Ir5Rh3 in Cmmm
functional: optB88-vdW
density of states within about 0.4 eV of the Fermi level: 1.101 states/eV per atom

Ta4Nb2VC7 in R3m, silicon atom occupying a carbon lattice site (site 6 of 7), 14.3% Si substitution
functional: HSE06
density of states within about 0.4 eV of the Fermi level: 0.358 states/eV per atom